{"formula": "tetragonal Ag2CuPSe4", "sg": "#82", "xc": "HSE06+D3", "total magnetic moment per atom [μB per atom]": 0.00}
{"formula": "trigonal PdHfTi2S6", "sg": "#149", "xc": "r²SCAN", "theoretical density [g cm⁻³]": 4.99, "energy relative to competing phases [meV per atom]": 33, "cohesive energy (E_coh) [eV/atom]": 5.19, "DOS at the Fermi level [per eV per atom]": 0.30}
{"formula": "orthorhombic NaSr5Zn6O12", "sg": "#31", "xc": "r²SCAN", "formation energy [eV/atom]": -2.15}
{"formula": "Fe3Si", "sg": "P63/mmc", "xc": "r²SCAN", "formation energy [eV/atom]": -0.16, "experiment": "Fe3Si (Fm-3m): formation enthalpy = -93.8 kJ/mol (298 K)"}